Simulation summary

the aqueous cleavage of the Ge-H bond of Ge(SiH3)3-H (a cluster model of SiGe) by NH2O⁻, 3 further explicit waters, etchant at 1 mol/L, associative path | ωB97M-V/SMD//B3LYP-D4 (remark: this method missed its lab check; ωB97M-V's barriers for Ge and SiGe are far above those from measured etch rates) | Gibbs free energy barrier at 25 °C (largest rise from the reactants or any preceding minimum): 126.0 kJ/mol | log10 of the reaction rate per bond in 1/s from the Eyring equation at 25 °C with 1 M etchant: -9.3 | common logarithm of the per-bond second-order rate constant k2 in L mol⁻¹ s⁻¹ (Eyring theory, 25 °C, infinite dilution): -9.3
H3O⁺-mediated Al–As bond hydrolysis in Al(OH)2(H2O)–AsH2 (AlAs cluster model) in aqueous solution, 3 further explicit waters, etchant at 1 mol/L, an alternative to the lowest path found, hydrolysis | r2SCAN-D4/SMD//B3LYP-D4 (remark: this method missed its lab check; the metal has fewer neighbors than in many solids, so may react far more easily than its film; the metal may hold too few waters; ωB97M-V's barriers on metals are below measured ones) | Gibbs free energy barrier at 25 °C (largest rise from the reactants or any preceding minimum): 38.7 kJ/mol
oxidation of the Ge–Si bond in GeH(SiH3)2-SiH3 (a cluster model of SiGe) by aqueous H2O2 in the presence of NH3, 3 further explicit waters, etchant at 1 mol/L, its parts already together, an alternative to the lowest path found, multistep oxidation | PBE0-D3(BJ)/SMD//B3LYP-D4 (remark: this method missed its lab check; ωB97M-V's barriers for Ge and SiGe are far above those from measured etch rates) | Gibbs free energy barrier at 25 °C (largest rise from the reactants or any preceding minimum): 81.5 kJ/mol
aqueous oxidation of the Si-P bond of Si(OH)3-PH2 (a cluster model of phosphorus-doped silicon) by H2O2, 3 further explicit waters, etchant at 1 mol/L, a second alternative to the lowest path found, multistep oxidation | ωB97M-V/SMD//B3LYP-D4 (remark: this method missed its lab check; probably too high, as this functional overestimates saddles with a long O-O bond) | Gibbs free energy barrier at 25 °C (largest rise from the reactants or any preceding minimum): 124.1 kJ/mol
oxidation by aqueous H2O2 of the Si–Si bond in silicon modeled as a SiF3–SiH2OH cluster, 3 further explicit waters, etchant at 1 mol/L, multistep oxidation | LC-ωPBE-D3(BJ)/SMD//B3LYP-D4 (remark: this method missed its lab check) | Gibbs free energy barrier at 25 °C (largest rise from the reactants or any preceding minimum): 68.2 kJ/mol | log10 of the reaction rate per bond in 1/s from the Eyring equation at 25 °C with 1 M etchant: 0.8
Si-Si bond breaking in SiHF-Si by OH⁻/N(CH3)4⁺ in water, edge site, ten-atom Si cage with H termination, (100)-face cluster model, 3 further explicit waters, etchant at 1 mol/L, its parts already together, associative path | PBE0-D3(BJ)/SMD//B3LYP-D4 (remark: this method missed its lab check; rough, as its top isn't a saddle) | Gibbs free energy barrier at 25 °C (largest rise from the reactants or any preceding minimum): 30.1 kJ/mol | log10 of the per-bond transition state theory rate in s⁻¹ at 25 °C with 1 M preformed etchant complex: 7.5
aqueous Sn-O scission with H3PO4 as the etching species (Sn(OH)3-OSn(OH)3 cluster for SnO2), 1 further explicit water, etchant at 1 mol/L, an alternative to the lowest path found, a path on which the metal first binds the new group | ωB97M-V/SMD//B3LYP-D4 (remark: this method missed its lab check; the metal has fewer neighbors than in many solids, so may react far more easily than its film; the metal may hold too few waters; ωB97M-V's barriers on metals are below measured ones; forms with a further bridge, which can be much lower, were left out) | Gibbs free energy barrier at 25 °C (largest rise from the reactants or any preceding minimum): 48.4 kJ/mol
aqueous etching of the B–O linkage of the cluster B(OH)F-OSi(OH)3, modelling borosilicate glass, by OH⁻ and N(CH3)4⁺, 3 further explicit waters, etchant at 1 mol/L, its parts already together, an alternative to the lowest path found, associative path | r2SCAN-D4/SMD//B3LYP-D4 (remark: this method missed its lab check) | Gibbs free energy barrier at 25 °C (largest rise from the reactants or any preceding minimum): 67.5 kJ/mol
the aqueous cleavage of the W-N bond of WO2(OH)-NHWO2OH (a cluster model of the oxidised surface of a nitride of W) by H3PO4, 3 further explicit waters, etchant at 1 mol/L, a path on which the metal first binds the new group | LC-ωPBE-D3(BJ)/SMD//B3LYP-D4 (remark: this method missed its lab check; the vibrations don't confirm a saddle; the metal has fewer neighbors than in many solids, so may react far more easily than its film; the metal may hold too few waters; ωB97M-V's barriers on metals are below measured ones; forms with a further bridge, which can be much lower, were left out) | Gibbs free energy barrier at 25 °C (largest rise from the reactants or any preceding minimum): 34.7 kJ/mol | log10 of the reaction rate per bond in 1/s from the Eyring equation at 25 °C with 1 M etchant: 6.7
attack of HF2⁻(aq) that breaks the Y–O bond of Y(OH)2(H2O)-OSi(OH)3 (a cluster representing yttrium silicate), 3 further explicit waters, etchant at 1 mol/L, a path on which the metal first binds the new group | ωB97M-V/SMD//B3LYP-D4 (remark: this method missed its lab check; the metal has fewer neighbors than in many solids, so may react far more easily than its film; the metal may hold too few waters; ωB97M-V's barriers on metals are below measured ones; forms with a further bridge, which can be much lower, were left out) | Gibbs free energy barrier at 25 °C (largest rise from the reactants or any preceding minimum): 33.4 kJ/mol | log10 of the reaction rate per bond in 1/s from the Eyring equation at 25 °C with 1 M etchant: 6.9
oxidation by aqueous H2O2 of the Si–Si bond in silicon modeled as a Si(SiH3)(OH)2–SiH3 cluster, 1 further explicit water, etchant at 1 mol/L, an alternative to the lowest path found, one-step oxidation | LC-ωPBE-D3(BJ)/SMD//B3LYP-D4 (remark: this method missed its lab check) | Gibbs free energy barrier at 25 °C (largest rise from the reactants or any preceding minimum): 147.2 kJ/mol
acidic Si-O hydrolysis of SiF3-OZr(OH)3 (Zr silicate cluster) with H3O⁺(aq), 3 further explicit waters, etchant at 1 mol/L, associative path | ωB97M-V/SMD//B3LYP-D4 (remark: this method missed its lab check; the metal has fewer neighbors than in many solids, so may react far more easily than its film; the metal may hold too few waters; forms with a further bridge, which can be much lower, were left out) | Gibbs free energy barrier at 25 °C (largest rise from the reactants or any preceding minimum): 57.0 kJ/mol | log10 of the reaction rate per bond in 1/s from the Eyring equation at 25 °C with 1 M etchant: 2.8
cleavage of the Ge–O bond in GeH3-OH by OH⁻ in aqueous solution, 3 further explicit waters, etchant at 1 mol/L, associative path | PBE0-D3(BJ)/SMD//B3LYP-D4 (remark: this method missed its lab check) | Gibbs free energy barrier at 25 °C (largest rise from the reactants or any preceding minimum): 38.5 kJ/mol | log10 of the reaction rate per bond in 1/s from the Eyring equation at 25 °C with 1 M etchant: 6.0
scission of the Si-N bond of Si(OH)3-NHSiH3 (a Si3N4 model cluster) by HF2⁻ in aqueous solution, 4 further explicit waters, etchant at 1 mol/L, associative path | LC-ωPBE-D3(BJ)/SMD//B3LYP-D4 (remark: this method missed its lab check; ωB97M-V's Si-N barriers are far below those from measured etch rates) | Gibbs free energy barrier at 25 °C (largest rise from the reactants or any preceding minimum): 50.6 kJ/mol | log10 of the reaction rate per bond in 1/s from the Eyring equation at 25 °C with 1 M etchant: 3.9
aqueous cleavage of the Si-O bond of SiF-O at a corner of the cube Si8O12, whose other corners bear H (a cluster model of SiO2) by acid hydrolysis with H3O⁺, 3 further explicit waters, etchant at 1 mol/L, associative path | ωB97M-V/SMD//B3LYP-D4 (remark: this method missed its lab check; probably too high, as the hydronium must stay beside the bond) | Gibbs free energy barrier at 25 °C (largest rise from the reactants or any preceding minimum): 107.1 kJ/mol | log10 of the reaction rate per bond in 1/s from the Eyring equation at 25 °C with 1 M etchant: -6.0 | common logarithm of the per-bond second-order rate constant k2 in L mol⁻¹ s⁻¹ (Eyring theory, 25 °C, infinite dilution): -6.0
wet-etch step in which HF2⁻(aq) cleaves the Si-Si bond of SiH3-SiH3 (cluster model of Si), 4 further explicit waters, etchant at 1 mol/L, an alternative to the lowest path found, associative path | ωB97M-V/SMD//B3LYP-D4 (remark: this method missed its lab check) | Gibbs free energy barrier at 25 °C (largest rise from the reactants or any preceding minimum): 97.1 kJ/mol
the aqueous cleavage of the Si-Si bond of Si(SiH3)(OH)2-SiH3 (a cluster model of silicon) by water, 6 further explicit waters, in pure water, associative path | ωB97M-V/C-PCM//B3LYP-D4 (remark: this method missed its lab check) | Gibbs free energy barrier at 25 °C (largest rise from the reactants or any preceding minimum): 86.6 kJ/mol | common logarithm of the transition-state theory (TST) rate per bond per second in pure water at 25 °C: -2.4
the aqueous cleavage of the Si-O bond of Si(OH)3-OH by H3PO4, 2 further explicit waters, etchant at 1 mol/L, associative path | DLPNO-CCSD(T)/CBS//B3LYP-D4 plus ωB97M-V/SMD solvation (remark: this method missed its lab check) | Gibbs free energy barrier at 25 °C (largest rise from the reactants or any preceding minimum): 61.4 kJ/mol | log10 of the reaction rate per bond in 1/s from the Eyring equation at 25 °C with 1 M etchant: 2.0
aqueous cleavage of the Si-O bond in Si(OH)3-OH by H2O with help from NH3, 3 further explicit waters, etchant at 1 mol/L, associative path | PBE0-D3(BJ)/SMD//B3LYP-D4 (remark: this method missed its lab check) | Gibbs free energy barrier at 25 °C (largest rise from the reactants or any preceding minimum): 64.4 kJ/mol | log10 of the reaction rate per bond in 1/s from the Eyring equation at 25 °C with 1 M etchant: 1.5
the aqueous cleavage of the Ti-O bond of Ti(OH)2F-OTi(OH)3 (a cluster model of TiO2) by water, 3 further explicit waters, in pure water, hydrolysis | LC-ωPBE-D3(BJ)/SMD//B3LYP-D4 (remark: this method missed its lab check; the metal has fewer neighbors than in many solids, so may react far more easily than its film; the metal may hold too few waters; ωB97M-V's barriers on metals are below measured ones; forms with a further bridge, which can be much lower, were left out) | Gibbs free energy barrier at 25 °C (largest rise from the reactants or any preceding minimum): 34.4 kJ/mol | common logarithm of the transition-state theory (TST) rate per bond per second in pure water at 25 °C: 6.8
H2O2/HF-mediated oxidation of the Ge-Ge bond of GeH2(OH)-GeH3 (cluster model for Ge) in water, 3 further explicit waters, etchant at 1 mol/L, its parts already together, multistep oxidation | r2SCAN-D4/SMD//B3LYP-D4 (remark: this method missed its lab check; ωB97M-V's barriers for Ge and SiGe are far above those from measured etch rates) | Gibbs free energy barrier at 25 °C (largest rise from the reactants or any preceding minimum): 74.1 kJ/mol | log10 of the per-bond transition state theory rate in s⁻¹ at 25 °C with 1 M preformed etchant complex: -0.2
the aqueous oxidation of the Si-Ge bond of SiH2-Ge on an edge of a ten-atom cage cut from silicon and capped with H, as on a (100) face, with Si elsewhere (a cluster model of SiGe) by peracetic acid, 3 further explicit waters, etchant at 1 mol/L, an alternative to the lowest path found, multistep oxidation | ωB97M-V/SMD//B3LYP-D4 (remark: this method missed its lab check; ωB97M-V's barriers for Ge and SiGe are far above those from measured etch rates) | Gibbs free energy barrier at 25 °C (largest rise from the reactants or any preceding minimum): 117.8 kJ/mol
wet-etch step in which aqueous OH⁻ and N(CH3)4⁺ together break the Si-Ge bond of the SiGe model SiH(GeH3)2-GeH3, 3 further explicit waters, etchant at 1 mol/L, its parts already together, associative path | LC-ωPBE-D3(BJ)/SMD//B3LYP-D4 (remark: this method missed its lab check; ωB97M-V's barriers for Ge and SiGe are far above those from measured etch rates) | Gibbs free energy barrier at 25 °C (largest rise from the reactants or any preceding minimum): 53.1 kJ/mol | log10 of the per-bond transition state theory rate in s⁻¹ at 25 °C with 1 M preformed etchant complex: 3.5
aqueous cleavage of the Si-H bond of SiH2(NH2)-H (a cluster model of hydrogen-rich nitride or polysilazane) by water, 3 further explicit waters, in pure water, associative path | ωB97M-V/SMD//B3LYP-D4 (remark: this method missed its lab check; probably overstates the barrier, as another protonated group would leave first) | Gibbs free energy barrier at 25 °C (largest rise from the reactants or any preceding minimum): 102.7 kJ/mol | common logarithm of the transition-state theory (TST) rate per bond per second in pure water at 25 °C: -5.2